Relaxed structures from a DFT study of these cases:
- N on Si's site with added H near the interface of SiO2 on Si(001) (model 3)
- N on Si's site near the interface of SiO2 on Si(001) (model 3)

They can include metastable forms and reference structures, such as a clean host or a free molecule. Learned potentials proposed many of the starting structures, and made any amorphous part.

A periodic cell (H6NO69Si132, net moment 1 μB), relaxed in r2SCAN:
208
Lattice="10.8886 0 0 0 10.8886 0 0.5359 0.1607 30.0152" pbc="T T T"
O 2.837 8.213 0.162
O 8.339 2.731 0.258
Si 1.681 7.123 0.62
Si 3.958 9.335 0.639
Si 1.315 1.319 0.736
Si 4.434 4.134 0.654
Si 7.274 1.585 0.792
Si 9.451 3.803 0.846
Si 7.491 7.416 0.805
Si 9.185 9.143 0.795
Si 2.845 5.439 1.869
Si 2.863 0.06 1.984
Si 8.353 5.546 1.998
Si 0.14 8.236 2.009
Si 5.602 8.239 1.968
Si 5.709 2.796 2.082
Si 8.333 10.893 2.141
Si 0.062 2.65 2.192
Si 1.509 4.116 3.342
Si 4.244 6.791 3.294
Si 4.257 1.409 3.35
Si 7.011 4.189 3.434
Si 9.747 6.821 3.401
Si 1.519 9.598 3.389
Si 6.871 9.597 3.431
Si 9.657 1.334 3.57
Si 2.883 2.767 4.706
Si 5.576 5.489 4.747
Si 2.917 8.188 4.71
Si 8.31 8.198 4.712
Si 5.571 0.07 4.792
Si 8.326 2.808 4.84
Si 0.192 5.471 4.766
Si 0.19 10.894 4.824
Si 1.541 1.414 6.114
Si 6.942 1.415 6.146
Si 4.226 4.113 6.104
Si 1.54 6.843 6.105
Si 6.95 6.846 6.095
Si 9.677 9.542 6.103
Si 9.704 4.186 6.191
Si 4.28 9.543 6.15
Si 0.169 2.769 7.479
Si 5.587 2.768 7.48
Si 2.882 5.485 7.474
Si 8.306 5.584 7.546
Si 0.14 8.192 7.458
Si 2.889 10.914 7.454
Si 8.337 10.917 7.466
Si 5.699 8.196 7.551
Si 4.272 1.343 8.809
Si 9.685 1.398 8.822
Si 6.958 4.125 8.831
Si 1.476 4.154 8.832
Si 4.253 6.835 8.845
Si 1.508 9.556 8.792
Si 9.524 7.132 8.937
Si 7.258 9.42 8.938
N 8.616 8.496 9.779
Si 2.854 2.708 10.161
Si 8.292 2.736 10.191
Si 5.572 5.429 10.196
Si 10.925 5.545 10.163
Si 2.844 8.189 10.173
Si 5.665 10.835 10.159
Si 11 10.86 10.153
Si 9.466 9.342 11.163
Si 1.495 1.328 11.502
Si 6.872 1.394 11.543
Si 4.212 4.054 11.539
Si 9.664 4.1 11.541
Si 1.496 6.769 11.514
Si 4.206 9.574 11.516
Si 6.865 6.702 11.648
Si 10.833 8.058 12.698
Si 8.185 10.718 12.67
Si 11.039 2.685 12.834
Si 5.541 8.189 12.836
Si 2.879 5.421 12.883
Si 8.289 5.399 12.95
Si 2.828 10.898 12.924
Si 5.531 2.742 12.98
Si 9.575 1.21 13.959
Si 1.339 9.401 14.03
Si 1.533 4.026 14.217
Si 4.241 6.846 14.21
Si 6.872 9.499 14.229
Si 9.633 6.771 14.304
Si 4.171 1.376 14.373
Si 6.928 4.103 14.353
Si 10.848 10.713 15.348
Si 8.344 2.564 15.447
Si 2.722 8.135 15.46
Si 11.058 5.356 15.571
Si 8.236 8.166 15.624
Si 3.021 2.947 15.745
Si 5.74 5.724 15.656
Si 5.551 10.861 15.657
O 1.029 0.843 16.065
Si 10.055 3.577 16.707
Si 3.936 9.584 16.832
Si 7.238 1.103 16.907
Si 4.187 4.6 16.868
Si 1.745 6.527 16.874
Si 9.376 9.725 16.889
Si 0.785 1.969 17.205
O 2.299 2.572 17.227
Si 6.88 7.118 17.245
O 2.98 5.587 17.408
O 8.315 10.864 17.437
H 3.052 10.538 17.559
H 9.58 3.936 18.056
O 6.738 1.992 18.183
O 4.968 3.98 18.158
O 1.052 7.179 18.196
O 9.976 8.97 18.218
Si 5.318 8.514 18.353
O 11.168 1.192 18.531
Si 6.285 3.385 18.872
O 7.516 4.449 18.898
O 9.536 6.408 18.926
Si 10.594 7.648 18.941
Si 7.957 6.011 19.12
O 5.908 9.814 19.196
O 4.734 7.491 19.511
Si 10.91 1.203 20.122
O 5.848 3.079 20.382
O 11.012 8.088 20.441
O 9.322 1.148 20.492
O 0.675 2.559 20.677
O 7.709 6.315 20.713
Si 5.626 10.375 20.698
O 0.689 10.732 20.718
O 4.646 0.765 20.776
O 3.26 2.948 21.025
Si 4.542 7.638 21.12
Si 4.718 2.316 21.241
O 7.032 10.845 21.319
O 1.577 4.931 21.421
Si 10.924 9.403 21.381
O 3.019 7.234 21.479
O 4.909 9.169 21.522
Si 8.581 0.222 21.611
Si 1.779 3.312 21.576
O 9.348 9.686 21.65
O 5.502 6.653 21.961
Si 7.002 6.096 22.163
Si 2.319 6.047 22.328
O 6.984 4.537 22.624
O 5.221 2.499 22.773
O 0.793 9.139 22.776
O 8.717 0.946 23.042
O 1.524 2.787 23.081
O 3.471 5.234 23.124
O 1.337 6.672 23.442
O 7.697 6.948 23.358
Si 6.211 3.487 23.599
H 1.971 3.207 23.823
Si 0.66 8.045 23.955
O 10.008 7.737 24.241
Si 8.102 1.206 24.504
O 7.222 2.563 24.455
O 5.347 4.351 24.664
Si 3.932 5.117 24.659
Si 8.573 7.208 24.695
O 7.2 10.805 24.941
O 2.762 4.212 25.336
O 4.072 6.575 25.329
O 1.344 8.6 25.292
O 9.348 1.446 25.51
O 8.726 5.809 25.516
O 7.948 8.354 25.667
O 5.439 8.845 25.751
H 2.822 10.578 25.846
Si 6.894 9.557 25.939
O 0.778 2.7 26.191
Si 4.548 7.662 26.434
Si 2.137 9.424 26.436
Si 10.168 2.241 26.648
Si 2.06 3.574 26.643
O 9.362 3.613 26.991
Si 8.987 5.196 26.994
O 3.239 8.386 27.061
O 3.149 2.625 27.364
O 5.324 4.16 27.436
O 6.961 10.182 27.441
O 5.408 6.84 27.547
O 1.666 4.793 27.621
O 1.094 9.959 27.557
O 10.214 6.034 27.679
O 5.413 1.454 27.758
O 7.629 5.389 27.846
O 10.35 1.192 27.879
Si 4.605 2.827 28.035
Si 6.045 5.459 28.116
Si 6.185 0.234 28.509
Si 0.598 5.546 28.568
Si 11.046 10.786 28.585
O 9.95 9.773 29.23
O 1.384 6.749 29.311
O 5.123 10.196 29.31
H 7.754 7.341 29.383
O 7.241 0.925 29.514
O 4.462 3.121 29.624
O 10.915 4.473 29.622
O 5.791 5.376 29.724
H 2.387 2.45 29.794
O 1.012 0.383 29.864

A periodic cell (H6NO69Si132, net moment 1 μB), relaxed in r2SCAN:
208
Lattice="10.8886 0 0 0 10.8886 0 0.5359 0.1607 30.0152" pbc="T T T"
O 2.794 8.17 0.166
O 8.304 2.679 0.259
Si 1.64 7.078 0.622
Si 3.916 9.29 0.643
Si 1.271 1.263 0.749
Si 4.39 4.09 0.654
Si 7.235 1.536 0.79
Si 9.416 3.751 0.846
Si 7.429 7.348 0.81
Si 9.123 9.079 0.774
Si 2.797 5.389 1.867
Si 8.303 5.48 2.004
Si 0.077 8.182 1.995
Si 5.545 8.183 1.979
Si 2.817 10.892 1.997
Si 5.66 2.74 2.074
Si 8.281 10.825 2.128
Si 10.907 2.597 2.202
Si 1.466 4.068 3.344
Si 4.171 6.738 3.306
Si 4.215 1.358 3.354
Si 6.964 4.107 3.443
Si 9.693 6.765 3.398
Si 1.444 9.541 3.381
Si 6.82 9.539 3.432
Si 9.61 1.25 3.557
Si 2.835 2.713 4.706
Si 5.523 5.427 4.731
Si 2.8 8.122 4.714
Si 8.257 8.14 4.713
Si 8.265 2.682 4.841
Si 0.133 5.412 4.764
Si 0.134 10.831 4.841
Si 5.516 10.895 4.795
Si 1.493 1.361 6.118
Si 4.179 4.062 6.096
Si 9.66 4.068 6.141
Si 6.891 6.782 6.078
Si 4.168 9.493 6.105
Si 9.616 9.477 6.124
Si 6.9 1.29 6.2
Si 1.42 6.797 6.155
Si 5.537 2.699 7.465
Si 11.008 2.701 7.488
Si 2.816 5.432 7.457
Si 8.254 5.441 7.455
Si 5.561 8.139 7.464
Si 2.825 10.861 7.464
Si 10.882 8.137 7.558
Si 8.284 10.763 7.569
Si 4.232 1.303 8.806
Si 9.643 1.334 8.849
Si 1.439 4.113 8.827
Si 6.914 4.059 8.801
Si 4.184 6.79 8.813
Si 1.444 9.514 8.819
Si 9.324 6.93 8.947
Si 7.06 9.21 8.957
N 7.968 7.842 9.811
Si 5.608 5.468 10.142
Si 2.894 2.748 10.157
Si 8.284 2.727 10.19
Si 10.907 5.521 10.157
Si 2.834 8.182 10.172
Si 5.641 10.813 10.155
Si 11.049 10.91 10.197
Si 7.105 6.976 11.191
Si 1.551 1.394 11.517
Si 6.881 1.383 11.535
Si 4.27 4.111 11.52
Si 9.679 4.093 11.539
Si 1.484 6.78 11.507
Si 4.189 9.594 11.516
Si 9.712 9.583 11.564
Si 5.697 8.249 12.674
Si 8.343 5.583 12.775
Si 10.99 8.118 12.836
Si 8.24 10.873 12.814
Si 2.876 0.069 12.937
Si 11.083 2.738 12.854
Si 2.925 5.468 12.86
Si 5.58 2.793 12.96
Si 9.632 1.343 14.061
Si 4.374 6.913 14.098
Si 1.471 9.469 14.116
Si 1.59 4.084 14.217
Si 6.998 4.249 14.24
Si 6.907 9.538 14.22
Si 9.671 6.824 14.298
Si 4.223 1.442 14.373
Si 2.903 8.196 15.442
Si 10.918 10.776 15.377
Si 8.4 2.757 15.468
Si 11.117 5.425 15.556
Si 5.79 5.786 15.607
Si 8.276 8.223 15.625
Si 5.607 10.922 15.642
Si 3.063 2.999 15.758
O 1.09 0.91 16.1
Si 10.13 3.685 16.758
Si 4.238 4.67 16.838
Si 1.823 6.611 16.824
Si 7.283 1.213 16.863
Si 4.04 9.645 16.861
Si 9.416 9.801 16.881
Si 0.833 2.039 17.234
O 2.349 2.641 17.25
Si 6.933 7.149 17.235
O 8.379 0.095 17.38
O 3.029 5.651 17.389
H 3.1 10.565 17.563
O 5.039 4.081 18.128
H 9.725 4.066 18.123
O 1.086 7.293 18.111
O 6.752 2.043 18.167
O 9.976 9.042 18.228
Si 5.4 8.55 18.37
O 11.196 1.248 18.546
Si 6.327 3.443 18.857
O 7.584 4.477 18.894
O 9.588 6.469 18.92
Si 10.638 7.718 18.907
Si 8.013 6.044 19.114
O 6.019 9.826 19.229
O 4.782 7.531 19.514
Si 10.923 1.248 20.136
O 5.859 3.136 20.358
O 11.087 8.137 20.405
O 9.335 1.185 20.51
O 4.682 0.799 20.726
O 0.675 2.611 20.688
O 7.751 6.329 20.709
Si 5.667 10.409 20.707
O 0.708 10.782 20.738
O 3.271 2.969 20.99
Si 4.581 7.674 21.122
Si 4.735 2.349 21.203
O 1.607 4.966 21.416
Si 10.946 9.432 21.365
O 7.045 10.9 21.37
O 3.061 7.259 21.483
O 4.929 9.211 21.523
Si 8.608 0.236 21.619
Si 1.804 3.346 21.569
O 9.358 9.689 21.595
O 5.545 6.693 21.962
Si 7.037 6.113 22.158
Si 2.354 6.075 22.328
O 6.994 4.555 22.626
O 5.228 2.518 22.74
O 0.776 9.157 22.776
O 8.776 0.905 23.073
O 1.565 2.811 23.071
O 3.494 5.244 23.126
O 7.749 6.954 23.349
O 1.371 6.703 23.439
Si 6.219 3.489 23.583
H 2.011 3.225 23.818
Si 0.678 8.065 23.96
O 10.043 7.725 24.294
O 7.23 2.544 24.417
Si 8.096 1.18 24.506
O 5.35 4.329 24.664
Si 3.933 5.095 24.664
Si 8.593 7.202 24.708
O 7.171 10.789 24.932
O 2.754 4.185 25.325
O 1.383 8.643 25.276
O 4.056 6.544 25.352
O 9.312 1.408 25.547
O 8.712 5.797 25.526
O 7.949 8.35 25.665
O 5.429 8.806 25.743
Si 6.875 9.537 25.93
H 2.842 10.602 25.932
O 0.752 2.669 26.169
Si 4.538 7.637 26.447
Si 2.146 9.427 26.465
Si 2.031 3.546 26.624
Si 10.152 2.212 26.661
O 9.35 3.589 26.997
Si 8.96 5.168 27
O 3.237 8.37 27.078
O 3.111 2.593 27.354
O 5.282 4.128 27.438
O 6.923 10.156 27.435
O 1.62 4.759 27.602
O 5.393 6.812 27.562
O 1.076 9.923 27.58
O 10.174 6.008 27.702
O 5.366 1.417 27.762
O 7.595 5.339 27.844
O 10.351 1.17 27.896
Si 4.561 2.793 28.033
Si 6.013 5.42 28.121
Si 6.143 0.197 28.508
Si 0.564 5.502 28.571
Si 11.011 10.744 28.599
O 9.899 9.727 29.214
O 1.357 6.702 29.308
O 5.087 10.154 29.317
H 7.68 7.271 29.391
O 7.204 0.887 29.506
O 4.407 3.086 29.621
O 10.888 4.424 29.628
O 5.756 5.328 29.727
H 2.339 2.375 29.784
O 0.952 0.317 29.904

A periodic cell (H6NO69Si132, charge +1), relaxed in r2SCAN:
208
Lattice="10.8886 0 0 0 10.8886 0 0.5359 0.1607 30.0152" pbc="T T T"
O 2.815 8.188 0.174
O 8.321 2.703 0.268
Si 1.66 7.096 0.622
Si 3.935 9.31 0.643
Si 1.289 1.287 0.746
Si 4.415 4.112 0.653
Si 7.253 1.559 0.794
Si 9.435 3.773 0.849
Si 7.46 7.378 0.818
Si 9.155 9.111 0.792
Si 2.824 5.412 1.872
Si 2.836 0.026 1.997
Si 8.329 5.508 2.008
Si 0.111 8.205 2.008
Si 5.57 8.209 1.98
Si 5.685 2.768 2.083
Si 8.305 10.86 2.143
Si 10.926 2.618 2.205
Si 1.488 4.089 3.343
Si 4.205 6.764 3.31
Si 4.234 1.382 3.351
Si 6.989 4.142 3.45
Si 9.721 6.789 3.404
Si 1.482 9.564 3.396
Si 6.843 9.566 3.435
Si 9.631 1.291 3.576
Si 2.858 2.737 4.704
Si 5.553 5.46 4.746
Si 2.857 8.152 4.731
Si 8.282 8.166 4.712
Si 5.54 0.037 4.796
Si 0.163 5.436 4.767
Si 0.157 10.854 4.842
Si 8.294 2.742 4.861
Si 1.514 1.383 6.112
Si 4.203 4.087 6.094
Si 1.472 6.809 6.142
Si 6.928 6.818 6.096
Si 4.228 9.524 6.141
Si 9.637 9.498 6.124
Si 6.912 1.341 6.187
Si 9.69 4.131 6.18
Si 0.147 2.725 7.486
Si 5.556 2.737 7.473
Si 2.854 5.451 7.466
Si 8.275 5.515 7.519
Si 5.633 8.16 7.525
Si 10.947 8.165 7.526
Si 8.313 10.829 7.538
Si 2.849 10.889 7.461
Si 4.234 1.337 8.798
Si 9.657 1.366 8.839
Si 1.476 4.113 8.821
Si 6.938 4.087 8.816
Si 4.213 6.815 8.829
Si 1.474 9.529 8.808
Si 9.477 6.972 8.994
Si 7.101 9.364 9
N 8.294 8.157 10.138
Si 2.873 2.724 10.164
Si 8.286 2.731 10.196
Si 5.654 5.515 10.151
Si 10.962 5.486 10.182
Si 2.837 8.185 10.178
Si 10.949 10.811 10.162
Si 5.608 10.866 10.18
Si 7.141 7.004 11.33
Si 9.428 9.301 11.3
Si 1.488 1.327 11.502
Si 6.87 1.401 11.547
Si 4.273 4.114 11.521
Si 9.678 4.084 11.545
Si 1.502 6.768 11.519
Si 4.181 9.591 11.523
Si 5.653 8.246 12.728
Si 8.183 10.762 12.722
Si 11.063 2.698 12.846
Si 8.344 5.535 12.83
Si 10.881 8.061 12.75
Si 2.917 5.442 12.873
Si 2.837 10.933 12.933
Si 5.552 2.782 12.971
Si 9.608 1.241 13.979
Si 1.383 9.435 14.045
Si 4.344 6.873 14.125
Si 1.569 4.05 14.214
Si 6.879 9.526 14.246
Si 6.965 4.207 14.261
Si 9.656 6.797 14.324
Si 4.188 1.421 14.37
Si 8.369 2.655 15.4
Si 2.818 8.158 15.399
Si 10.882 10.735 15.364
Si 11.09 5.377 15.563
Si 5.78 5.762 15.632
Si 8.251 8.2 15.634
Si 5.558 10.9 15.653
Si 3.042 2.979 15.758
O 1.058 0.88 16.059
Si 10.084 3.61 16.706
Si 1.786 6.575 16.827
Si 3.964 9.608 16.828
Si 7.249 1.177 16.863
Si 4.217 4.645 16.853
Si 9.39 9.775 16.89
Si 0.805 1.993 17.216
O 2.317 2.605 17.234
Si 6.908 7.14 17.253
O 3.011 5.637 17.382
O 8.345 10.951 17.38
H 3.033 10.535 17.529
H 9.593 3.978 18.045
O 6.75 2.051 18.142
O 5.011 4.058 18.144
O 1.065 7.277 18.105
O 9.958 9.02 18.228
Si 5.339 8.534 18.356
O 11.177 1.205 18.526
Si 6.311 3.432 18.866
O 7.557 4.478 18.897
O 9.576 6.444 18.907
Si 10.621 7.698 18.916
Si 8.001 6.037 19.13
O 5.935 9.833 19.186
O 4.742 7.512 19.5
Si 10.926 1.225 20.126
O 5.861 3.103 20.362
O 11.071 8.119 20.407
O 9.339 1.168 20.5
O 4.666 0.785 20.748
O 0.691 2.591 20.652
O 7.754 6.332 20.72
Si 5.646 10.394 20.692
O 0.713 10.76 20.723
O 3.275 2.968 20.998
Si 4.559 7.653 21.116
Si 4.731 2.335 21.222
O 7.05 10.863 21.31
O 1.596 4.952 21.413
Si 10.95 9.419 21.37
O 3.04 7.247 21.482
O 4.928 9.186 21.509
Si 8.601 0.223 21.607
Si 1.798 3.332 21.561
O 9.365 9.684 21.607
O 5.529 6.665 21.938
Si 7.025 6.106 22.164
Si 2.338 6.06 22.331
O 6.994 4.547 22.62
O 5.232 2.51 22.752
O 0.793 9.145 22.772
O 8.738 0.912 23.054
O 1.542 2.79 23.058
O 3.484 5.239 23.127
O 1.353 6.685 23.442
O 7.71 6.955 23.363
Si 6.221 3.489 23.59
H 1.985 3.199 23.808
Si 0.667 8.054 23.957
O 10.02 7.734 24.256
O 7.232 2.554 24.433
Si 8.099 1.189 24.504
O 5.353 4.34 24.663
Si 3.934 5.102 24.663
Si 8.582 7.208 24.705
O 7.182 10.799 24.944
O 2.763 4.191 25.332
O 4.065 6.554 25.346
O 1.354 8.619 25.288
O 9.332 1.423 25.525
O 8.723 5.806 25.525
O 7.952 8.354 25.673
O 5.434 8.823 25.752
Si 6.884 9.546 25.938
H 2.823 10.591 25.893
O 0.766 2.68 26.181
Si 4.541 7.648 26.443
Si 2.136 9.422 26.452
Si 2.046 3.556 26.634
Si 10.159 2.224 26.652
O 9.356 3.599 26.997
Si 8.972 5.18 26.999
O 3.235 8.377 27.071
O 3.126 2.607 27.371
O 5.299 4.144 27.445
O 6.94 10.165 27.446
O 1.641 4.771 27.614
O 5.397 6.828 27.563
O 1.082 9.934 27.578
O 10.189 6.016 27.704
O 5.39 1.437 27.77
O 7.611 5.362 27.849
O 10.347 1.179 27.889
Si 4.581 2.809 28.038
Si 6.027 5.441 28.119
Si 6.163 0.214 28.511
Si 0.581 5.519 28.57
Si 11.026 10.764 28.591
O 9.922 9.752 29.235
O 1.371 6.719 29.318
O 5.104 10.177 29.324
H 7.718 7.299 29.398
O 7.22 0.898 29.522
O 4.436 3.101 29.631
O 10.911 4.446 29.639
O 5.775 5.354 29.731
H 2.368 2.417 29.807
O 0.977 0.351 29.89

A periodic cell (H6NO69Si132, charge +1), relaxed in r2SCAN:
208
Lattice="10.8886 0 0 0 10.8886 0 0.5359 0.1607 30.0152" pbc="T T T"
O 2.812 8.222 0.172
O 8.32 2.74 0.264
Si 1.659 7.13 0.624
Si 3.932 9.344 0.643
Si 1.289 1.316 0.734
Si 4.409 4.145 0.652
Si 7.249 1.599 0.791
Si 9.439 3.806 0.844
Si 7.454 7.429 0.794
Si 9.152 9.15 0.782
Si 2.826 5.45 1.881
Si 2.829 0.064 1.991
Si 8.335 5.568 1.974
Si 0.107 8.244 2.004
Si 5.569 8.246 1.977
Si 5.685 2.817 2.083
Si 8.298 10.894 2.134
Si 0.04 2.644 2.198
Si 4.227 1.423 3.335
Si 1.484 4.12 3.339
Si 4.204 6.811 3.32
Si 6.987 4.241 3.41
Si 9.72 6.83 3.402
Si 1.476 9.602 3.395
Si 6.84 9.599 3.433
Si 9.621 1.321 3.564
Si 2.859 2.775 4.701
Si 2.849 8.195 4.743
Si 8.284 8.204 4.72
Si 5.522 0.076 4.774
Si 8.296 2.842 4.783
Si 0.168 5.474 4.765
Si 5.572 5.536 4.766
Si 0.134 10.872 4.846
Si 1.506 1.404 6.088
Si 6.885 1.485 6.058
Si 4.199 4.151 6.076
Si 4.236 9.555 6.149
Si 9.687 4.164 6.162
Si 1.453 6.852 6.16
Si 6.954 6.883 6.151
Si 9.611 9.532 6.155
Si 8.282 0.158 7.378
Si 5.529 2.781 7.444
Si 0.17 2.767 7.462
Si 2.885 5.516 7.475
Si 8.296 5.515 7.541
Si 2.812 10.898 7.452
Si 10.884 8.136 7.582
Si 5.696 8.284 7.575
Si 4.14 1.426 8.756
Si 9.673 1.409 8.791
Si 1.535 4.108 8.803
Si 6.937 4.077 8.803
Si 4.29 6.861 8.837
Si 1.447 9.51 8.795
Si 7.026 9.833 8.907
Si 9.539 6.811 9.122
Si 5.486 0.164 10.146
Si 10.826 10.703 10.127
Si 2.816 2.702 10.173
Si 8.293 2.723 10.194
Si 11.036 5.365 10.189
Si 5.68 5.488 10.172
Si 2.869 8.2 10.162
N 8.633 7.594 10.485
Si 8.739 9.384 10.6
Si 7.275 6.814 11.403
Si 1.429 1.224 11.471
Si 4.266 4.081 11.496
Si 1.549 6.732 11.462
Si 4.247 9.577 11.492
Si 6.847 1.431 11.559
Si 9.713 4.013 11.575
Si 8.153 10.648 12.625
Si 5.728 8.178 12.673
Si 11.071 2.602 12.86
Si 2.94 5.397 12.9
Si 8.358 5.38 12.927
Si 2.875 10.893 12.901
Si 5.544 2.787 13.011
Si 0.272 7.863 13.001
Si 9.585 1.125 13.921
Si 4.386 6.85 14.103
Si 1.478 9.438 14.12
Si 1.567 3.995 14.208
Si 6.88 9.477 14.226
Si 6.975 4.124 14.349
Si 4.188 1.386 14.366
Si 9.641 6.729 14.361
Si 8.387 2.54 15.402
Si 2.89 8.1 15.449
Si 10.874 10.691 15.373
Si 11.114 5.318 15.585
Si 8.257 8.174 15.641
Si 5.577 10.866 15.644
Si 5.791 5.735 15.66
Si 3.05 2.94 15.764
O 1.018 0.889 16.034
Si 10.068 3.559 16.706
Si 7.268 1.118 16.89
Si 4.227 4.603 16.867
Si 1.805 6.526 16.857
Si 4 9.591 16.851
Si 9.403 9.726 16.913
Si 0.803 1.97 17.225
O 2.321 2.562 17.236
Si 6.923 7.115 17.269
O 3.016 5.578 17.419
O 8.342 10.877 17.42
H 3.046 10.512 17.53
H 9.535 3.933 18.026
O 5.028 4.003 18.146
O 1.08 7.231 18.129
O 6.778 2.012 18.159
O 9.974 8.969 18.244
Si 5.37 8.522 18.384
O 11.186 1.165 18.528
Si 6.329 3.391 18.879
O 7.562 4.453 18.919
O 9.592 6.398 18.928
Si 10.636 7.652 18.94
Si 8.012 6.01 19.147
O 5.957 9.82 19.218
O 4.753 7.5 19.515
Si 10.937 1.198 20.13
O 5.878 3.068 20.374
O 11.077 8.087 20.429
O 9.351 1.147 20.504
O 0.708 2.566 20.646
O 7.756 6.328 20.729
Si 5.657 10.379 20.723
O 0.723 10.732 20.725
O 4.671 0.765 20.778
O 3.287 2.957 20.998
Si 4.56 7.639 21.131
Si 4.738 2.319 21.238
O 7.059 10.851 21.342
O 1.599 4.935 21.413
Si 10.958 9.398 21.382
O 3.038 7.236 21.483
O 4.934 9.169 21.53
Si 8.615 0.212 21.622
Si 1.807 3.316 21.559
O 9.375 9.67 21.621
O 5.527 6.646 21.947
Si 7.027 6.101 22.174
Si 2.335 6.047 22.333
O 7.005 4.54 22.622
O 5.232 2.511 22.768
O 0.806 9.133 22.783
O 8.761 0.914 23.06
O 1.552 2.774 23.056
O 3.488 5.233 23.125
O 1.349 6.669 23.443
O 7.702 6.959 23.371
Si 6.228 3.491 23.598
H 1.988 3.188 23.808
Si 0.667 8.039 23.964
O 10.016 7.73 24.248
O 7.242 2.558 24.434
Si 8.114 1.197 24.508
O 5.364 4.353 24.664
Si 3.943 5.113 24.662
Si 8.578 7.215 24.712
O 7.196 10.808 24.942
O 2.772 4.206 25.332
O 4.073 6.572 25.333
O 1.347 8.597 25.301
O 9.344 1.439 25.528
O 8.718 5.815 25.531
O 7.957 8.367 25.678
O 5.44 8.842 25.744
Si 6.889 9.561 25.942
H 2.812 10.587 25.856
O 0.767 2.711 26.176
Si 4.547 7.665 26.433
Si 2.135 9.427 26.444
Si 2.048 3.583 26.634
Si 10.166 2.247 26.653
O 9.356 3.615 27.001
Si 8.972 5.196 27.007
O 3.243 8.393 27.065
O 3.122 2.63 27.375
O 5.297 4.168 27.442
O 6.938 10.19 27.445
O 1.647 4.806 27.605
O 5.406 6.849 27.551
O 1.09 9.954 27.569
O 10.19 6.037 27.705
O 5.386 1.463 27.764
O 10.361 1.205 27.889
O 7.613 5.378 27.858
Si 4.578 2.835 28.039
Si 6.028 5.463 28.118
Si 6.162 0.243 28.509
Si 0.586 5.545 28.57
Si 11.035 10.786 28.585
O 9.925 9.779 29.222
O 1.372 6.746 29.319
O 5.102 10.208 29.322
H 7.703 7.359 29.374
O 7.215 0.939 29.517
O 4.432 3.132 29.63
O 10.922 4.463 29.631
O 5.768 5.386 29.728
H 2.36 2.442 29.787
O 0.985 0.368 29.884
